Crystal, System, Functional, Remark, Nuclear quadrupole coupling constant C_Q of ¹⁷O [MHz]
amorphous InGaZnO4 (cooled at 3 K/ps), "O atom (bonded to 3 Ga at 1.83 to 1.84 Å), defect-free, quenched sample 4", r2SCAN with semicore states, such values missed their lab check; a learned potential made the glass, 5.18